When a Ta_Zr-V_O pair in monoclinic zirconia (charge 0, spin 1/2, on the O site with 4 Zr at a mean 2.21 Å, about C1 symmetry, nucleus: Zr with 6 O at 2.04 to 2.31 Å, 3.32 Å from the atom with the most spin) is calculated with r²SCAN on HSE06 geometries (remark: hardly checked against measurements for such a metal; the isotropic part lacks core polarization; in a test radical the isotropic part was over 25% off the all-electron value), the b(⁹¹Zr) (axial hf coupling, A∥ = a + 2b) is 2.29 MHz.
When Zr on Hf's site next to interstitial O in monoclinic HfO2 [P21/c] (charge -1, spin 1/2, about C1 symmetry, nucleus: Zr with 8 O at 2.06 to 2.38 Å, part of the defect, 2.35 Å from the atom with the most spin) is calculated with r²SCAN on HSE06 geometries (remark: this charge is never the stable one; the isotropic part lacks core polarization; in a test radical the isotropic part was over 25% off the all-electron value), the b(⁹¹Zr) (axial hf coupling, A∥ = a + 2b) is -0.39 MHz.
When Ta on Hf's site in HfZrO4 [Pc] (polar orthorhombic phase, Hf and Zr in alternate (001) planes, charge 0, spin 1/2, about C1 symmetry, nucleus: Zr with 7 O at 2.04 to 2.26 Å, 3.92 Å from the atom with the most spin) is calculated with DD-PBE0 on HSE06 geometries (remark: hardly checked against measurements for such a metal; the isotropic part lacks core polarization), the b(⁹¹Zr) (axial hf coupling, A∥ = a + 2b) is -0.77 MHz.
We ran hybrid DFT (HSE06) on a P_Si-V_O pair in zircon (ZrSiO4) (charge 0, spin 1/2, about Cs symmetry, nucleus: Zr with 7 O at 2.12 to 2.28 Å, 3.67 Å from the atom with the most spin) (remark: hardly checked against measurements for such a metal; the orbital term is left out, and may be large; the isotropic part lacks core polarization) and found that its b(⁹¹Zr) (axial hf coupling, A∥ = a + 2b) is 6.00 MHz.